DFT results

La4P3S in Cmmm by r²SCAN+rVV10 => imaginary part of the dielectric constant due to interband transitions at 0.5 eV 1.2, imaginary part of the dielectric constant due to interband transitions at 0.75 eV 0.35, imaginary part of the dielectric constant due to interband transitions at 1 eV 0.20, imaginary part of the dielectric constant due to interband transitions at 1.25 eV 0.29, imaginary part of the dielectric constant due to interband transitions at 1.5 eV 1.2, imaginary part of the dielectric constant due to interband transitions at 2 eV 5.2
cobalt tantalum telluride (CoTaTe₅) in Cmcm by r²SCAN+rVV10 => imaginary part of the dielectric constant due to interband transitions at 0.5 eV 31, imaginary part of the dielectric constant due to interband transitions at 0.75 eV 23, imaginary part of the dielectric constant due to interband transitions at 1 eV 22, imaginary part of the dielectric constant due to interband transitions at 1.25 eV 17, imaginary part of the dielectric constant due to interband transitions at 1.5 eV 13, imaginary part of the dielectric constant due to interband transitions at 2 eV 15
manganese platinum boride (Mn₂Pt₆B) in Fm3̄m by r2SCAN => imaginary part of the dielectric constant due to interband transitions at 3 eV 13, imaginary part of the dielectric constant due to interband transitions at 5 eV 6.6
Sr₂RhAu₃In₄ intermetallic in P4̄m2 by r2SCAN => imaginary part of the dielectric constant due to interband transitions at 0.5 eV 67, imaginary part of the dielectric constant due to interband transitions at 0.75 eV 52, imaginary part of the dielectric constant due to interband transitions at 1 eV 40, imaginary part of the dielectric constant due to interband transitions at 1.25 eV 24, imaginary part of the dielectric constant due to interband transitions at 1.5 eV 20, imaginary part of the dielectric constant due to interband transitions at 2 eV 13
MgRuZn6 in C2/m by r2SCAN => imaginary part of the dielectric constant due to interband transitions at 0.5 eV 25, imaginary part of the dielectric constant due to interband transitions at 0.75 eV 22, imaginary part of the dielectric constant due to interband transitions at 1 eV 27, imaginary part of the dielectric constant due to interband transitions at 1.25 eV 34, imaginary part of the dielectric constant due to interband transitions at 1.5 eV 30, imaginary part of the dielectric constant due to interband transitions at 2 eV 29
La₂CuAu₃ intermetallic in Pmm2 by r2SCAN => imaginary part of the dielectric constant due to interband transitions at 3 eV 6.8, imaginary part of the dielectric constant due to interband transitions at 5 eV 5.9
Mg₄ZnIn₅ intermetallic in P1̄ by r2SCAN => imaginary part of the dielectric constant due to interband transitions at 3 eV 5.5, imaginary part of the dielectric constant due to interband transitions at 5 eV 1.1
ScHf2Zr3 in P-62m by r2SCAN => imaginary part of the dielectric constant due to interband transitions at 3 eV 17, imaginary part of the dielectric constant due to interband transitions at 5 eV 7.4
Hf in P6₃/mmc by r2SCAN => imaginary part of the dielectric constant due to interband transitions at 3 eV 13, imaginary part of the dielectric constant due to interband transitions at 5 eV 8.0
SrRhZnGa in R3m by r2SCAN => imaginary part of the dielectric constant due to interband transitions at 3 eV 5.9, imaginary part of the dielectric constant due to interband transitions at 5 eV 4.5
pyrite-type PbO₂ by r2SCAN => imaginary part of the dielectric constant due to interband transitions at 0.5 eV 5.5, imaginary part of the dielectric constant due to interband transitions at 0.75 eV 5.9, imaginary part of the dielectric constant due to interband transitions at 1 eV 4.3, imaginary part of the dielectric constant due to interband transitions at 1.25 eV 4.1, imaginary part of the dielectric constant due to interband transitions at 1.5 eV 2.9, imaginary part of the dielectric constant due to interband transitions at 2 eV 2.7
palladium aluminum boride (Pd₆Al₂B) in Fm3̄m by r2SCAN => imaginary part of the dielectric constant due to interband transitions at 3 eV 9.4, imaginary part of the dielectric constant due to interband transitions at 5 eV 6.5
Ba2Pd5Zn12 in R-3m by r2SCAN => imaginary part of the dielectric constant due to interband transitions at 0.5 eV 92, imaginary part of the dielectric constant due to interband transitions at 0.75 eV 66, imaginary part of the dielectric constant due to interband transitions at 1 eV 48, imaginary part of the dielectric constant due to interband transitions at 1.25 eV 35, imaginary part of the dielectric constant due to interband transitions at 1.5 eV 27, imaginary part of the dielectric constant due to interband transitions at 2 eV 14
ScAu₅Zn₄ intermetallic in P4/mmm by r2SCAN => imaginary part of the dielectric constant due to interband transitions at 3 eV 11, imaginary part of the dielectric constant due to interband transitions at 5 eV 4.4
calcium lanthanum rhodium arsenide (CaLaRh₅As₂) in P4/mmm by r2SCAN => imaginary part of the dielectric constant due to interband transitions at 3 eV 9.3, imaginary part of the dielectric constant due to interband transitions at 5 eV 6.5
lutetium ruthenium boride (LuRu₄B₄) in I4₁/acd by r2SCAN => imaginary part of the dielectric constant due to interband transitions at 0.5 eV 34, imaginary part of the dielectric constant due to interband transitions at 0.75 eV 20, imaginary part of the dielectric constant due to interband transitions at 1 eV 32, imaginary part of the dielectric constant due to interband transitions at 1.25 eV 35, imaginary part of the dielectric constant due to interband transitions at 1.5 eV 31, imaginary part of the dielectric constant due to interband transitions at 2 eV 28
potassium gallium antimonide (KGaSb) in Pmmn by r²SCAN+rVV10 => imaginary part of the dielectric constant due to interband transitions at 0.5 eV 0.32, imaginary part of the dielectric constant due to interband transitions at 0.75 eV 0.76, imaginary part of the dielectric constant due to interband transitions at 1 eV 0.43, imaginary part of the dielectric constant due to interband transitions at 1.25 eV 0.76, imaginary part of the dielectric constant due to interband transitions at 1.5 eV 2.7, imaginary part of the dielectric constant due to interband transitions at 2 eV 14
Fe6Ge2Si in P-62m by r2SCAN => imaginary part of the dielectric constant due to interband transitions at 3 eV 12, imaginary part of the dielectric constant due to interband transitions at 5 eV 9.0
ScRu2SiC in Cmcm by r2SCAN => imaginary part of the dielectric constant due to interband transitions at 3 eV 13, imaginary part of the dielectric constant due to interband transitions at 5 eV 11
Zr2AuGa3 in Cm by r2SCAN => imaginary part of the dielectric constant due to interband transitions at 0.5 eV 49, imaginary part of the dielectric constant due to interband transitions at 0.75 eV 44, imaginary part of the dielectric constant due to interband transitions at 1 eV 34, imaginary part of the dielectric constant due to interband transitions at 1.25 eV 25, imaginary part of the dielectric constant due to interband transitions at 1.5 eV 22, imaginary part of the dielectric constant due to interband transitions at 2 eV 20
Y₄NiRu₂ intermetallic in R3̄m by r2SCAN => imaginary part of the dielectric constant due to interband transitions at 0.5 eV 54, imaginary part of the dielectric constant due to interband transitions at 0.75 eV 57, imaginary part of the dielectric constant due to interband transitions at 1 eV 43, imaginary part of the dielectric constant due to interband transitions at 1.25 eV 31, imaginary part of the dielectric constant due to interband transitions at 1.5 eV 25, imaginary part of the dielectric constant due to interband transitions at 2 eV 16
Ca₂ZnAl intermetallic in Fm3̄m by r2SCAN => imaginary part of the dielectric constant due to interband transitions at 0.5 eV 39, imaginary part of the dielectric constant due to interband transitions at 0.75 eV 11, imaginary part of the dielectric constant due to interband transitions at 1 eV 7.1, imaginary part of the dielectric constant due to interband transitions at 1.25 eV 6.5, imaginary part of the dielectric constant due to interband transitions at 1.5 eV 9.0, imaginary part of the dielectric constant due to interband transitions at 2 eV 13
Hf₃Cu₆Ga₅ intermetallic in Immm by r2SCAN => imaginary part of the dielectric constant due to interband transitions at 0.5 eV 68, imaginary part of the dielectric constant due to interband transitions at 0.75 eV 48, imaginary part of the dielectric constant due to interband transitions at 1 eV 35, imaginary part of the dielectric constant due to interband transitions at 1.25 eV 29, imaginary part of the dielectric constant due to interband transitions at 1.5 eV 25, imaginary part of the dielectric constant due to interband transitions at 2 eV 17
Ca₂Au₄Al₅ intermetallic in Fmmm by r2SCAN => imaginary part of the dielectric constant due to interband transitions at 0.5 eV 84, imaginary part of the dielectric constant due to interband transitions at 0.75 eV 42, imaginary part of the dielectric constant due to interband transitions at 1 eV 37, imaginary part of the dielectric constant due to interband transitions at 1.25 eV 30, imaginary part of the dielectric constant due to interband transitions at 1.5 eV 26, imaginary part of the dielectric constant due to interband transitions at 2 eV 22